Simulation summary

When the aqueous cleavage of the Si-C bond of Si(OH)3-CH2OH (a cluster model of a low-k film, as made or after a plasma) by HF (3 further explicit waters, etchant at 1 mol/L, associative path) is calculated with ωB97M-V/SMD//B3LYP-D4 (remark: this method missed its lab check), the maximum Gibbs energy rise from the reactants or any minimum to a later transition state at 25 °C is 152.7 kJ mol⁻¹, the common logarithm of the transition-state theory (TST) rate per bond per second in 1 molar etchant at 25 °C is -14.0 and the decimal logarithm of the second-order Eyring rate coefficient per bond in dm³ mol⁻¹ s⁻¹ at 25 °C and infinite dilution is -14.0. When a native boron interstitial (Bᵢ) in cubic boron nitride (charge +2, spin 1/2, about C3v symmetry, nucleus: B with 4 N at 1.55 to 1.59 Å, 2.48 Å from the atom with the most spin) is calculated with HSE06 (remark: this charge is never the stable one; in a test radical the isotropic part was over 25% off the all-electron value), the boron-11 hyperfine tensor eigenvalue closest to zero is 14.6 MHz, the intermediate-magnitude principal value of A(¹¹B) is 14.6 MHz, the largest-magnitude principal value of the ¹¹B hyperfine tensor is 18.5 MHz and the core-polarization contribution to the ¹¹B isotropic hyperfine coupling constant is 1.19 MHz. When the reaction P (adatom) + Si (top layer) → P (top layer) + Si (adatom) (an adatom's exchange into the top layer) on clean Si(001)-2×1 with −1.5% in-plane biaxial strain (2.29 nm² cell) is calculated with RPBE//r2SCAN+rVV10 (remark: not checked against measurements), the reaction energy ΔE is -0.09 eV. When a two-atom system of uncharged Cs and Re in free space (lowest electronic state found, relative to the separate atoms) is calculated with scalar-relativistic PBE0 (remark: not checked against measurements; lacks spin-orbit coupling, which matters here), the energy relative to the separated atoms at R = 1.2 Å is 139.2 eV, the energy relative to the separated atoms at R = 1.3 Å is 91.80 eV, the energy relative to the separated atoms at R = 1.4 Å is 60.74 eV, the energy relative to the separated atoms at R = 1.5 Å is 40.43 eV, the energy relative to the separated atoms at R = 1.6 Å is 26.72 eV and the energy relative to the separated atoms at R = 1.8 Å is 11.22 eV. When wurtzite-type AlN with calcium substituted on 8.33% and tantalum on 4.17% of the cation sites (stress-free, one quasi-random Al42Ca4Ta2N48 cell) is calculated with HSE06 (remark: the same calculation in r2SCAN+rVV10 missed its lab check), the piezoelectric coupling coefficient k_t^2 is 9.6 %. We ran CCSD(T)//PBE0-D3(BJ) on the gas-phase reaction Ti(CH3)Cl3 → Ti(CH3)Cl2 + Cl (remark: not checked against measurements) and found that its heat of reaction, ΔH, at 298 K is 413.5 kJ mol⁻¹. We ran scalar-relativistic r2SCAN on a two-atom system of uncharged S and Pt in free space (lowest electronic state found, head-on collision, by centre-of-mass energy) (remark: not checked against measurements) and found that its closest-approach distance at 300 eV is 0.828 angstrom, its closest-approach distance at 1000 eV is 0.593 angstrom and its closest-approach distance at 3000 eV is 0.418 angstrom. When substitutional Zn on one Al site 5.3 Å below the Al-terminated Al₃Ta(110) surface is calculated with RPBE on rescaled rev-vdW-DF2 geometries (remark: the same calculation in rev-vdW-DF2 missed its lab check on pure metals), the substitutional formation energy E_form (Zn supplied by solid zinc, Al removed to solid aluminum) is 0.43 eV.